| formula | system | theory | result |
|---|---|---|---|
| transition state of the gas-phase reaction Si(CH3)3(N(CH3)2) + Si(CH3)(OSiH3)3 → Si(CH3)4 + Si(OSiH3)3(N(CH3)2) | singlet path; second reactant: a molecular model of a methyl; surface modeled: a low-k organosilicate | ωB97X-D3(BJ) | interatomic distance R(Si-N) of the incipient bond 1.82 Å; Mayer bond order of the forming Si-N bond 0.84 |
| first activated complex formed as H$_3$PO$_4$ splits the silicon–nitrogen bond of Si(CH$_3$)$_2$(NH$_2$)-NHSiH$_3$ (a cluster mimicking SiCN) in aqueous solution | 3 further explicit waters, etchant at 1 mol/L, associative path; at this point: Si-O forms | B3LYP-D4/C-PCM | Si-N bond distance (bond to the leaving group) 1.745 Å; abs(ν$_{imag}$) 81 cm^-1; silicon–oxygen separation along the forming bond 2.454 Å; angle between the incoming and leaving groups at the reaction center 80 ° |
| transition state of the gas-phase ligand exchange Ta((CH3)3CN)(N(CH3)2)3 + Si2H6 → TaH((CH3)3CN)(N(CH3)2)2 + CH3N(CH3)SiH2SiH3 | reaction path with 2S+1 = 1 | ωB97X-D3(BJ) | interatomic distance R(Si-N) of the incipient bond 1.89 Å; Mayer bond order of the forming Si-N bond 0.74 |
| second intermediate that forms as the HF$_2$⁻ ion splits the Si–N bond of an aqueous Si(NH$_2$)$_2$F-NHSiH$_3$ cluster used to model Si3N4 | 1 further explicit water, etchant at 1 mol/L, associative path; at this point: adduct | B3LYP-D4/C-PCM | Si-N bond distance (bond to the leaving group) 1.729 Å |
| third intermediate in the aqueous cleavage of the Si-N bond of Si(OH)3-NHSiH3 (a cluster model of silicon nitride) by F⁻ | 3 further explicit waters, etchant at 1 mol/L, associative path; at this point: adduct | B3LYP-D4/C-PCM | Si-N bond distance (bond to the leaving group) 2.085 Å; new-bond length d(Si–F) 1.727 Å; angle between the newly bound group and the leaving group at the reaction center 171 ° |
| first activated complex formed as HF splits the silicon–nitrogen bond of Si(CH$_2$SiH$_3$)(OH)$_2$-NHSiH$_3$ (a cluster mimicking SiCN) in aqueous solution | 3 further explicit waters, etchant at 1 mol/L, associative path; at this point: Si-F forms | B3LYP-D4/C-PCM | Si-N bond distance (bond to the leaving group) 1.881 Å; abs(ν$_{imag}$) 68 cm^-1; silicon–fluorine separation along the forming bond 2.626 Å; angle between the incoming and leaving groups at the reaction center 176 ° |
| first intermediate along the reaction coordinate for breaking the Si-N bond of Si(NHSiH$_3$)F$_2$-NHSiH$_3$ (a cluster representing silicon nitride) with OH⁻ in aqueous medium | 3 further explicit waters, etchant at 1 mol/L, associative path; at this point: adduct | B3LYP-D4/C-PCM | Si-N bond distance (bond to the leaving group) 1.755 Å; new-bond length d(Si–O) 1.696 Å; angle between the newly bound group and the leaving group at the reaction center 118 ° |
| intermediate in the aqueous cleavage of the Si-N bond of Si(NHSiH3)(OSiH3)(OH)-NHSiH3 (a cluster model of silicon oxynitride) by H3PO4 | 3 further explicit waters, etchant at 1 mol/L, associative path; at this point: adduct | B3LYP-D4/C-PCM | Si-N bond distance (bond to the leaving group) 2.010 Å |
| fourth transition state in the aqueous cleavage of the Si-N bond of Si(NH2)2(OH)-NHSiH3 (a cluster model of silicon nitride) by HF with H3PO4 | 3 further explicit waters, etchant at 1 mol/L, its parts already together, associative path; at this point: Si-N breaks | B3LYP-D4/C-PCM | Si-N bond distance (bond to the leaving group) 3.061 Å; abs(ν$_{imag}$) 58 cm^-1 |
| the first intermediate in the aqueous cleavage of the Si-N bond of Si(NH2)2F-NHSiH3 (a cluster model of silicon nitride) by HF | 6 further explicit waters, etchant at 1 mol/L, associative path; at this point: adduct | B3LYP-D4/C-PCM | Si-N bond distance (bond to the leaving group) 1.722 Å |
| intermediate species in Si–N bond rupture via F⁻ attack on Si(OH)$_3$-N(CH$_3$)$_2$ (a molecular model of SiCN) in aqueous medium | 3 further explicit waters, etchant at 1 mol/L, associative path; at this point: adduct | B3LYP-D4/C-PCM | Si-N bond distance (bond to the leaving group) 2.071 Å; new-bond length d(Si–F) 1.740 Å; angle between the newly bound group and the leaving group at the reaction center 171 ° |
| sixth transition state in the aqueous cleavage of the Si-N bond of Si(NH2)2F-NHSiH3 (a cluster model of silicon nitride) by acid hydrolysis with H3O⁺ | 6 further explicit waters, etchant at 1 mol/L, associative path; at this point: 2 H transfers | B3LYP-D4/C-PCM | Si-N bond distance (bond to the leaving group) 1.838 Å; abs(ν$_{imag}$) 616 cm^-1 |